| Crystal | Space group | Case | Theory | Result |
|---|---|---|---|---|
| PtSnSb | Pmn21 | - | DFT (LDA) | density of states N(E) averaged over approximately E_F ± 0.2 eV 0.339 states/eV per atom |
| Pb4SiGe5 | Cm | - | DFT-PBEsol | density of states N(E) averaged over approximately E_F ± 0.2 eV 0.131 states/eV per atom; isotropic shear modulus μ (Hill approximation) 22.64 GPa; Young's modulus (Voigt–Reuss–Hill average) 58.25 GPa; Hill-averaged Poisson ratio 0.286; longitudinal sound velocity v_l (polycrystalline) 3.282 km s⁻¹; transverse acoustic velocity v_T in polycrystalline form 1.796 km s⁻¹ |
| SnCdSeTe | P4mm | - | optB88-vdW | density of states N(E) averaged over approximately E_F ± 0.2 eV 0.199 states/eV per atom; Fermi velocity averaged over the Fermi surface 5.690 10⁵ m/s |
| V2Pt3Ir3 intermetallic | P-6m2 | - | DFT-PBEsol | density of states N(E) averaged over approximately E_F ± 0.2 eV 0.799 states/eV per atom; isotropic shear modulus μ (Hill approximation) 142.7 GPa; Young's modulus (Voigt–Reuss–Hill average) 372.5 GPa; c11 519.3 GPa; c12 216.7 GPa; c13 207.1 GPa |
| InVO2 | R-3m | +1.5% shear strain between [0001] and [1-100] | DFT-HSE06 | density of states N(E) averaged over approximately E_F ± 0.2 eV 0.033 states/eV per atom; spin polarization near E_F -25.12 %; largest on-site spin moment 1.669 μ_B; energy difference ΔE with respect to the unstrained lattice 0.405 meV/atom; shear stress τ 0.654 GPa |
| Cu4PtAl5 | P4/mmm | - | DFT-PBEsol | density of states N(E) averaged over approximately E_F ± 0.2 eV 0.248 states/eV per atom |
| AgPt2Zn intermetallic | I-4m2 | on the lattice of RhPt2Zn | TM | density of states N(E) averaged over approximately E_F ± 0.2 eV 0.539 states/eV per atom; Fermi velocity averaged over the Fermi surface 4.829 10⁵ m/s |
| Ca2FeCo3Si2P2 | C2 | +2.4% biaxial strain in the (001) plane | DFT-PBEsol | density of states N(E) averaged over approximately E_F ± 0.2 eV 0.511 states/eV per atom; energy difference ΔE with respect to the unstrained lattice 12.95 meV/atom; mean in-plane stress σ_∥ (positive = tensile) 5.700 GPa |